DFT results

We ran r2SCAN+rVV10 on cubic BAs(110) with an orthorhombic Cu3Sn(100) overlayer and found that its shortest distance across is 2.14 Å and its interface dipole is -0.30 eV.
We ran r2SCAN+rVV10 on cubic SrZrO3(110) with a tetragonal ZrSiS(001) overlayer and found that its shortest distance across is 2.11 Å and its interface dipole is 1.21 eV.